DFT results

compound & space group & case & method & result \\
\hline
Ca3MoO6 & R3 & - & DFT (r2SCAN) & lowest q = 0 optical phonon frequency ν_opt (minus sign if imaginary) 164.2 cm⁻¹; relative permittivity ε_r (electronic contribution, averaged over directions) 4.168; orientationally averaged refractive index in the long-wavelength limit 2.042; birefringence Δn (n_e − n_o) -0.018 \\
KPtO6I & #149 & - & r2SCAN+D3(BJ)-ATM & lowest q = 0 optical phonon frequency ν_opt (minus sign if imaginary) 113.6 cm⁻¹; relative permittivity ε_r (electronic contribution, averaged over directions) 3.810; orientationally averaged refractive index in the long-wavelength limit 1.952; birefringence Δn (n_e − n_o) -0.558 \\
MgZn4S3Te2 & #44 & -1% uniaxial strain along [100] & DFT (r2SCAN) & lowest q = 0 optical phonon frequency ν_opt (minus sign if imaginary) 41.87 cm⁻¹; relative permittivity ε_r (electronic contribution, averaged over directions) 5.981; orientationally averaged refractive index in the long-wavelength limit 2.446 \\
Rb2AgAuTe2 & #187 & on the lattice of K2AgAuTe2 & MACE-MPA-0 (machine-learned potential) & lowest q = 0 optical phonon frequency ν_opt (minus sign if imaginary) 32.12 cm⁻¹ \\